Calculations on the band of the O-H stretch of OH bonded to Si and Y (one mode per cell) at the reacting site before the step Y-O-H* + HfCl4 → Y-O-HfCl3* + HCl (earlier: YCp3 binds at O-H and loses Cp as CpH, then H2O replaces the grafted group's Cp with OH, releasing CpH (twice)) on α-cristobalite SiO2(101) with a single-silanol density of 4.9 nm⁻² (A_cell = 1.6 nm²) with DFT (PBEsol) (remark: not checked against measurements; one OH had gained or lost an atom beforehand, which the equation doesn't show) yield an out-of-plane IR intensity per cell of 30 km/mol. Calculations on the band of the O-H stretch of OH bonded to Ga (one mode per cell) at the reacting site before the step O-AlCl2* + H2O → O-AlCl(OH)* + HCl (earlier: AlCl3 monomer binds at O-H and loses Cl as HCl) on amorphous InGaZnO4 with 6.9 OH/nm² (A_cell = 1.2 nm²) with DFT (PBEsol) (remark: not checked against measurements; one small patch, and a learned potential made the glass; rough, from few k-points) yield an infrared band strength per cell, summed over the two in-plane axes of 57 km/mol. Calculations on the band of the symmetric Si-Cl stretch of Cl bonded to Si (mixed with the Si-Si stretch of Si bonded to three Cl and Si; motion of the slab's own bonds; one mode per cell) at the reacting site after the step Si-H* + SiCl4 → Si-SiCl3* + HCl on Si(100)-(2×1), with one H on each dimer atom (1.2 nm² cell) with r²SCAN+rVV10 (remark: not checked against measurements; the product may have lower forms; less sure, as it couples to atoms that were held) yield an out-of-plane IR intensity per cell of 8.1 km/mol. Calculations on the band of the symmetric N-H stretch of NH2 bonded to N and Ru (one mode per cell) at the reacting site after the step N2H4 → NHNH2* + H* (N2H4 dissociates at a bond to H) on pristine Ru(0001) slab (A_cell = 1.0 nm²) with rev-vdW-DF2 (remark: not checked against measurements; the product may have lower forms) yield an out-of-plane IR intensity per cell of 1.2 km/mol. With DFT (PBEsol), we obtain for the band of the Mo-O stretch of O bonded to Ge and Mo (one mode per cell) at the reacting site after the step MoO2Cl* → MoO2* + Cl* (earlier: MoO2Cl2 dissociates at its bond to Cl) on clean p(2×2)-reconstructed Ge(100) surface with asymmetric dimers (A_cell = 1.3 nm²) (remark: not checked against measurements; the product may have lower forms; rough, from few k-points) an infrared band strength per cell, summed over the two in-plane axes of 460 km/mol. With r²SCAN+rVV10, we obtain for the band of the Si-O stretch of O bonded to two Al and Si (one mode per cell) at the reacting site after the step O-H* + SiPh(OMe)3 → O-SiPh(OMe)2* + MeOH on OH-terminated α-Al2O3(0001) with 15.3 bridging OH nm⁻² (A_cell = 1.4 nm²) (remark: not checked against measurements; the product may have lower forms) an out-of-plane IR intensity per cell of 170 km/mol. With rev-vdW-DF2, we obtain for the band of the O-H stretch of weakly hydrogen-bonded OH bonded to three In (one mode per cell) at the reacting site after the step O-H* + HfCl4 → O-HfCl3* + HCl on In2O3(111) (bixbyite, hydroxylated, 3.4 bridging OH/nm²) (A_cell = 1.8 nm²) (remark: not checked against measurements; noisy force constants; the product may have lower forms) an out-of-plane IR intensity per cell of 89 km/mol. With r²SCAN+rVV10, we obtain for the band of the rock of NH2 bonded to two Hf (3 modes per cell) at the reacting site before the step N-H* + HfCl4 → N-HfCl3* + HCl on amine-functionalized monoclinic HfO2(001) (3.8 bridging NH2 per nm², 3.8 bridging OH per nm²) (A_cell = 1.1 nm²) (remark: not checked against measurements) an out-of-plane IR intensity per cell of 2.2 km/mol. Calculations on the band of the antisymmetric deformation of CH3 bonded to C (mixed with the bend of CH bonded to two C and Ru; 2 modes per cell) at the reacting site after the step Ru(EtCp)2 → C14H17Ru* + H* (Ru(EtCp)2 dissociates at a C-H bond of an ethyl's CH3) on Ir(111), with a quarter layer of O in fcc hollows (2×2) (A_cell = 1.0 nm²) with DFT (PBEsol) (remark: not checked against measurements; the product may have lower forms) yield an out-of-plane IR intensity per cell of 0.2 km/mol. With DFT (PBEsol), we obtain for the band of the bend of NH bonded to two Mo and N (the lower in wavenumber of 2 such; one mode per cell) at the reacting site after the step N2H4 → NHNH2* + H* (N2H4 dissociates at a bond to H) on pristine Mo(110) slab (A_cell = 1.1 nm²) (remark: not checked against measurements; the product may have lower forms) an out-of-plane IR intensity per cell of 0.3 km/mol. Calculations on the band of the N-H stretch of hydrogen-bonded NH bonded to two Si (the lower in wavenumber of 2 such; one mode per cell) at the reacting site after the step N-H* + SiCl4 → N-SiCl3* + HCl on β-Si3N4(0001) functionalized with NH2 at 6.0/nm² and NH at 6.0/nm² (A_cell = 1.5 nm²) with DFT (PBEsol) (remark: not checked against measurements; the product may have lower forms; rough, from few k-points) yield an infrared band strength per cell, summed over the two in-plane axes of 2400 km/mol. Calculations on the band of the S-H stretch of weakly hydrogen-bonded SH2 bonded to Zn (the lower in wavenumber of 2 such; one mode per cell) at the reacting site after the step S-H* + MoO2Cl2 → S-MoO2Cl* + HCl on ZB ZnS(110) at a coverage of 1 H2S per top-layer Zn (2/3 as H2S*, 1/3 as SH* + H*) (A_cell = 1.2 nm²) with DFT (PBEsol) (remark: not checked against measurements; the product may have lower forms) yield an out-of-plane IR intensity per cell of 49 km/mol. Calculations on the band of the rock of CH3 bonded to Si (the 3rd highest in wavenumber of 3 such; one mode per cell) at the reacting site after the step Si-H* + SiMe3(NMe2) → Si-SiMe3* + HNMe2 on (0001)-oriented SiC (4H polytype) with one hydrogen atom bonded to each uppermost silicon atom (A_cell = 1.0 nm²) with rev-vdW-DF2 (remark: not checked against measurements; the product may have lower forms) yield an out-of-plane IR intensity per cell of 0.0 km/mol. Calculations on the band of the Hf-O stretch of O bonded to Hf and two W (mixed with the W-O stretch of O bonded to Hf and two W; one mode per cell) at the reacting site after the step HfCl4 → HfCl3* + Cl* on W(110) bearing 0.5 ML O at threefold hollow sites in a (2×1) arrangement (A_cell = 1.1 nm²) with r²SCAN+rVV10 (remark: not checked against measurements; the product may have lower forms) yield an out-of-plane IR intensity per cell of 37 km/mol.